GaCuCoAs(010) surface (Pmn2_1), 5.8 Å film
functional: PBEsol
remark: doubtful: it includes the strain energy of another functional's geometry
surface energy γ: 1.74 J m-2